{"compound": "isolated neutral Ge–Lu diatomic system", "system": "lowest-energy electronic solution found", "method": "scalar-relativistic r2SCAN", "HOMO level at 0.8 Å separation [eV]": -4.60, "HOMO level at 0.9 Å separation [eV]": -3.93, "HOMO level at 1 Å separation [eV]": -3.28, "HOMO level at 1.1 Å separation [eV]": -3.93, "HOMO level at 1.2 Å separation [eV]": -3.98, "HOMO level at 1.3 Å separation [eV]": -4.02}
{"compound": "an isolated pair of neutral Cd and Xe atoms", "system": "lowest electronic state found", "method": "scalar-relativistic r2SCAN", "HOMO level at 0.35 Å separation [eV]": -6.03, "HOMO level at 0.4 Å separation [eV]": -5.88, "HOMO level at 0.45 Å separation [eV]": -4.98, "HOMO level at 0.5 Å separation [eV]": -4.69, "HOMO level at 0.6 Å separation [eV]": -3.75, "HOMO level at 0.7 Å separation [eV]": -3.67}
{"compound": "isolated neutral B–O diatomic system", "system": "lowest-energy electronic solution found", "method": "scalar-relativistic r2SCAN", "HOMO level at 0.25 Å separation [eV]": -3.10, "HOMO level at 0.3 Å separation [eV]": -2.88, "HOMO level at 0.35 Å separation [eV]": -2.74, "HOMO level at 0.4 Å separation [eV]": -2.63, "HOMO level at 0.45 Å separation [eV]": -2.45, "HOMO level at 0.5 Å separation [eV]": -5.20}
{"compound": "isolated neutral Xe–W diatomic system", "system": "lowest-energy electronic solution found", "method": "scalar-relativistic r2SCAN", "HOMO level at 0.9 Å separation [eV]": -4.33, "HOMO level at 1 Å separation [eV]": -4.42, "HOMO level at 1.1 Å separation [eV]": -4.37, "HOMO level at 1.2 Å separation [eV]": -4.38, "HOMO level at 1.3 Å separation [eV]": -4.01, "HOMO level at 1.4 Å separation [eV]": -3.71}
{"compound": "an isolated pair of neutral Sc and W atoms", "system": "lowest electronic state found", "method": "scalar-relativistic r2SCAN", "HOMO level at 0.3 Å separation [eV]": -4.58, "HOMO level at 0.35 Å separation [eV]": -4.98, "HOMO level at 0.4 Å separation [eV]": -4.72, "HOMO level at 0.45 Å separation [eV]": -4.52, "HOMO level at 0.5 Å separation [eV]": -4.45, "HOMO level at 0.6 Å separation [eV]": -4.40}
{"compound": "isolated neutral O–Ti diatomic system", "system": "lowest-energy electronic solution found", "method": "scalar-relativistic r2SCAN", "HOMO level at 0.9 Å separation [eV]": -2.87, "HOMO level at 1 Å separation [eV]": -2.92, "HOMO level at 1.1 Å separation [eV]": -2.92, "HOMO level at 1.2 Å separation [eV]": -3.14, "HOMO level at 1.3 Å separation [eV]": -3.48, "HOMO level at 1.4 Å separation [eV]": -3.89}
{"compound": "isolated neutral Be–N diatomic system", "system": "lowest-energy electronic solution found", "method": "scalar-relativistic r2SCAN", "HOMO level at 0.6 Å separation [eV]": -4.72, "HOMO level at 0.7 Å separation [eV]": -4.62, "HOMO level at 0.8 Å separation [eV]": -5.02, "HOMO level at 0.9 Å separation [eV]": -6.38, "HOMO level at 1 Å separation [eV]": -6.35, "HOMO level at 1.1 Å separation [eV]": -5.92}
{"compound": "an isolated pair of neutral Te and Lu atoms", "system": "lowest electronic state found", "method": "scalar-relativistic r2SCAN", "HOMO level at 0.4 Å separation [eV]": -3.57, "HOMO level at 0.45 Å separation [eV]": -4.66, "HOMO level at 0.5 Å separation [eV]": -4.76, "HOMO level at 0.6 Å separation [eV]": -4.77, "HOMO level at 0.7 Å separation [eV]": -4.85, "HOMO level at 0.8 Å separation [eV]": -5.19}
{"compound": "isolated neutral I–Ir diatomic system", "system": "lowest-energy electronic solution found", "method": "scalar-relativistic r2SCAN", "HOMO level at 0.9 Å separation [eV]": -5.59, "HOMO level at 1 Å separation [eV]": -5.86, "HOMO level at 1.1 Å separation [eV]": -5.68, "HOMO level at 1.2 Å separation [eV]": -5.07, "HOMO level at 1.3 Å separation [eV]": -5.31, "HOMO level at 1.4 Å separation [eV]": -5.34}
{"compound": "Rb + Rb system (two neutral atoms in free space)", "system": "lowest-energy electronic solution found", "method": "scalar-relativistic r2SCAN", "HOMO level at 0.3 Å separation [eV]": -1.87, "HOMO level at 0.35 Å separation [eV]": -3.96, "HOMO level at 0.4 Å separation [eV]": -4.44, "HOMO level at 0.45 Å separation [eV]": -4.06, "HOMO level at 0.5 Å separation [eV]": -3.28, "HOMO level at 0.6 Å separation [eV]": -4.34}
{"compound": "isolated neutral S–Cl diatomic system", "system": "lowest-energy electronic solution found", "method": "scalar-relativistic r2SCAN", "HOMO level at 0.45 Å separation [eV]": -7.09, "HOMO level at 0.5 Å separation [eV]": -6.03, "HOMO level at 0.6 Å separation [eV]": -3.82, "HOMO level at 0.7 Å separation [eV]": -2.83, "HOMO level at 0.8 Å separation [eV]": -3.60, "HOMO level at 0.9 Å separation [eV]": -2.86}
{"compound": "an isolated pair of neutral Mn and Kr atoms", "system": "lowest electronic state found", "method": "scalar-relativistic r2SCAN", "HOMO level at 2 Å separation [eV]": -3.78, "HOMO level at 2.2 Å separation [eV]": -3.64, "HOMO level at 2.4 Å separation [eV]": -3.67, "HOMO level at 2.6 Å separation [eV]": -3.80, "HOMO level at 2.8 Å separation [eV]": -3.95, "HOMO level at 3 Å separation [eV]": -4.10}
{"compound": "isolated neutral He–Ru diatomic system", "system": "lowest-energy electronic solution found", "method": "scalar-relativistic r2SCAN", "HOMO level at 2.2 Å separation [eV]": -4.26, "HOMO level at 2.4 Å separation [eV]": -4.24, "HOMO level at 2.6 Å separation [eV]": -4.24, "HOMO level at 2.8 Å separation [eV]": -4.25, "HOMO level at 3 Å separation [eV]": -4.26}
{"compound": "isolated neutral Pd–Xe diatomic system", "system": "lowest-energy electronic solution found", "method": "scalar-relativistic r2SCAN", "HOMO level at 2.4 Å separation [eV]": -4.58}
{"compound": "an isolated pair of neutral S and W atoms", "system": "lowest electronic state found", "method": "scalar-relativistic r2SCAN", "HOMO level at 0.6 Å separation [eV]": -4.28, "HOMO level at 0.7 Å separation [eV]": -4.05, "HOMO level at 0.8 Å separation [eV]": -4.39, "HOMO level at 0.9 Å separation [eV]": -4.49, "HOMO level at 1 Å separation [eV]": -4.59, "HOMO level at 1.1 Å separation [eV]": -3.67}
{"compound": "an isolated pair of neutral Be and Mg atoms", "system": "lowest electronic state found", "method": "scalar-relativistic r2SCAN", "HOMO level at 1.2 Å separation [eV]": -4.79, "HOMO level at 1.3 Å separation [eV]": -4.55, "HOMO level at 1.4 Å separation [eV]": -4.30, "HOMO level at 1.5 Å separation [eV]": -4.05, "HOMO level at 1.6 Å separation [eV]": -4.22, "HOMO level at 1.8 Å separation [eV]": -3.84}
{"compound": "isolated neutral Ne–Ba diatomic system", "system": "lowest-energy electronic solution found", "method": "scalar-relativistic r2SCAN", "HOMO level at 1.2 Å separation [eV]": -3.12, "HOMO level at 1.3 Å separation [eV]": -3.11, "HOMO level at 1.4 Å separation [eV]": -3.09, "HOMO level at 1.5 Å separation [eV]": -3.07, "HOMO level at 1.6 Å separation [eV]": -3.05, "HOMO level at 1.8 Å separation [eV]": -3.03}
{"compound": "isolated neutral He–In diatomic system", "system": "lowest-energy electronic solution found", "method": "scalar-relativistic r2SCAN", "HOMO level at 2.2 Å separation [eV]": -3.04, "HOMO level at 2.4 Å separation [eV]": -3.03, "HOMO level at 2.6 Å separation [eV]": -3.04, "HOMO level at 2.8 Å separation [eV]": -3.04}
{"compound": "isolated neutral Be–B diatomic system", "system": "lowest-energy electronic solution found", "method": "scalar-relativistic r2SCAN", "HOMO level at 0.05 Å separation [eV]": -10.74, "HOMO level at 0.07 Å separation [eV]": -10.52, "HOMO level at 0.1 Å separation [eV]": -10.03, "HOMO level at 0.125 Å separation [eV]": -9.65, "HOMO level at 0.15 Å separation [eV]": -9.36, "HOMO level at 0.2 Å separation [eV]": -9.09}
{"compound": "isolated neutral Si–Pt diatomic system", "system": "lowest-energy electronic solution found", "method": "scalar-relativistic r2SCAN", "HOMO level at 2 Å separation [eV]": -5.53}
{"compound": "isolated neutral He–Hf diatomic system", "system": "lowest-energy electronic solution found", "method": "scalar-relativistic r2SCAN", "HOMO level at 0.8 Å separation [eV]": -4.59, "HOMO level at 0.9 Å separation [eV]": -4.45, "HOMO level at 1 Å separation [eV]": -4.34, "HOMO level at 1.1 Å separation [eV]": -4.25, "HOMO level at 1.2 Å separation [eV]": -4.17, "HOMO level at 1.3 Å separation [eV]": -4.11}
{"compound": "an isolated pair of neutral Cs and Ir atoms", "system": "lowest electronic state found", "method": "scalar-relativistic r2SCAN", "HOMO level at 0.4 Å separation [eV]": -4.27, "HOMO level at 0.45 Å separation [eV]": -3.45, "HOMO level at 0.5 Å separation [eV]": -3.08, "HOMO level at 0.6 Å separation [eV]": -3.24, "HOMO level at 0.7 Å separation [eV]": -3.37, "HOMO level at 0.8 Å separation [eV]": -2.20}
{"compound": "isolated neutral Mn–Co diatomic system", "system": "lowest-energy electronic solution found", "method": "scalar-relativistic r2SCAN", "HOMO level at 0.6 Å separation [eV]": -4.54, "HOMO level at 0.7 Å separation [eV]": -4.30, "HOMO level at 0.8 Å separation [eV]": -4.42, "HOMO level at 0.9 Å separation [eV]": -3.53, "HOMO level at 1 Å separation [eV]": -3.60, "HOMO level at 1.1 Å separation [eV]": -3.68}
{"compound": "an isolated pair of neutral Sr and Pb atoms", "system": "lowest electronic state found", "method": "scalar-relativistic r2SCAN", "HOMO level at 0.8 Å separation [eV]": -3.92, "HOMO level at 0.9 Å separation [eV]": -3.88, "HOMO level at 1 Å separation [eV]": -3.89, "HOMO level at 1.1 Å separation [eV]": -3.87, "HOMO level at 1.2 Å separation [eV]": -3.79, "HOMO level at 1.3 Å separation [eV]": -3.69}
{"compound": "isolated neutral K–Zn diatomic system", "system": "lowest-energy electronic solution found", "method": "scalar-relativistic r2SCAN", "HOMO level at 1.1 Å separation [eV]": -2.56, "HOMO level at 1.2 Å separation [eV]": -2.54, "HOMO level at 1.3 Å separation [eV]": -2.50, "HOMO level at 1.4 Å separation [eV]": -2.45, "HOMO level at 1.5 Å separation [eV]": -2.38, "HOMO level at 1.6 Å separation [eV]": -2.31}
{"compound": "an isolated pair of neutral B and P atoms", "system": "lowest electronic state found", "method": "scalar-relativistic r2SCAN", "HOMO level at 1.3 Å separation [eV]": -7.30, "HOMO level at 1.4 Å separation [eV]": -6.99, "HOMO level at 1.5 Å separation [eV]": -6.68}
{"compound": "isolated neutral S–Bi diatomic system", "system": "lowest-energy electronic solution found", "method": "scalar-relativistic r2SCAN", "HOMO level at 0.3 Å separation [eV]": -2.62, "HOMO level at 0.35 Å separation [eV]": -2.57, "HOMO level at 0.4 Å separation [eV]": -2.14, "HOMO level at 0.45 Å separation [eV]": -2.84, "HOMO level at 0.5 Å separation [eV]": -2.39, "HOMO level at 0.6 Å separation [eV]": -3.51}
{"compound": "isolated neutral Cs–Tl diatomic system", "system": "lowest-energy electronic solution found", "method": "scalar-relativistic r2SCAN", "HOMO level at 0.9 Å separation [eV]": -2.43, "HOMO level at 1 Å separation [eV]": -2.68, "HOMO level at 1.1 Å separation [eV]": -2.97, "HOMO level at 1.2 Å separation [eV]": -3.17, "HOMO level at 1.3 Å separation [eV]": -3.28, "HOMO level at 1.4 Å separation [eV]": -3.32}
{"compound": "isolated neutral Os–Au diatomic system", "system": "lowest-energy electronic solution found", "method": "scalar-relativistic r2SCAN", "HOMO level at 1.6 Å separation [eV]": -4.23, "HOMO level at 1.8 Å separation [eV]": -4.28, "HOMO level at 2 Å separation [eV]": -4.54, "HOMO level at 2.2 Å separation [eV]": -4.91, "HOMO level at 2.4 Å separation [eV]": -5.15}
{"compound": "an isolated pair of neutral Rb and Xe atoms", "system": "lowest electronic state found", "method": "scalar-relativistic r2SCAN", "HOMO level at 1.3 Å separation [eV]": -2.80, "HOMO level at 1.4 Å separation [eV]": -2.95, "HOMO level at 1.5 Å separation [eV]": -2.54, "HOMO level at 1.6 Å separation [eV]": -2.71, "HOMO level at 1.8 Å separation [eV]": -2.58, "HOMO level at 2 Å separation [eV]": -2.42}
{"compound": "isolated neutral B–Te diatomic system", "system": "lowest-energy electronic solution found", "method": "scalar-relativistic r2SCAN", "HOMO level at 0.45 Å separation [eV]": -2.67, "HOMO level at 0.5 Å separation [eV]": -2.58, "HOMO level at 0.6 Å separation [eV]": -2.21, "HOMO level at 0.7 Å separation [eV]": -1.89, "HOMO level at 0.8 Å separation [eV]": -1.94, "HOMO level at 0.9 Å separation [eV]": -2.31}
{"compound": "an isolated pair of neutral F and Sb atoms", "system": "lowest electronic state found", "method": "scalar-relativistic r2SCAN", "HOMO level at 1.1 Å separation [eV]": -4.49, "HOMO level at 1.2 Å separation [eV]": -4.48, "HOMO level at 1.3 Å separation [eV]": -4.57, "HOMO level at 1.4 Å separation [eV]": -4.71, "HOMO level at 1.5 Å separation [eV]": -4.88, "HOMO level at 1.6 Å separation [eV]": -5.07}